DFT results

formula  space group  theory  result
tetragonal KBiF₄  I4₁/amd  DFT-PBE  crystallographic density Dx 5.29 g/cc; energy above the lowest-energy combination of other phases 6 meV per atom; atomization energy per atom 3.91 eV/atom
orthorhombic TaIrB₂  Pnma  DFT-PBE  crystallographic density Dx 14.75 g/cc; energy above the lowest-energy combination of other phases 71 meV per atom; atomization energy per atom 7.49 eV/atom; DOS at the Fermi level 0.30 per eV per atom